Sr₂Zr₁₁CdAl₂Bi₂ (space group I4/mmm, tetragonal) by GGA-PBEsol => incompressibility 72 GPa
MgCu₄P₂ (space group R3̄m, rhombohedral) by r²SCAN => incompressibility 107 GPa
TaO2F (space group P6/mmm) by r²SCAN => incompressibility 95 GPa [experiment: TaO2F (Pm-3m): bulk modulus 36 GPa]
Ba2La5As3S4 (space group I4/mmm) by r²SCAN => incompressibility 64 GPa
LiTa₃O₈ (space group P2₁/c, monoclinic) by r²SCAN => incompressibility 120 GPa
NaRhSn (space group P4/nmm) by r²SCAN => incompressibility 41 GPa
NaBC7 (space group Pmm2) by r²SCAN => incompressibility 117 GPa
CsPtAu₂Ga₄ (space group P4/mmm, tetragonal) by r²SCAN+rVV10 => incompressibility 33 GPa
Tl2Cr3O12 (space group P21/c) by r²SCAN+U => incompressibility 22 GPa
MgAl₇Sb₈ (space group F4̄3m, cubic) by r²SCAN => incompressibility 52 GPa
ordered ZnSe₀.₅S₀.₅ (space group Pna2₁, orthorhombic) by r²SCAN => incompressibility 71 GPa
LiLa2YTa2O8F4 (space group P2/c) by r²SCAN => incompressibility 105 GPa